Computed values

Task: estimate the WC result for Ti3AlC (space group Pm-3m).
Answer: electronic density of states near the Fermi level (within about 0.2 eV) 0.603 states/eV per atom

Q: What does rev-vdW-DF2 give for CuAl7 (space group Fm-3m) (same cell size and shape as AgAl7) (remark: doubtful)?
A: The electronic density of states near the Fermi level (within about 0.2 eV) is 0.311 states/eV per atom.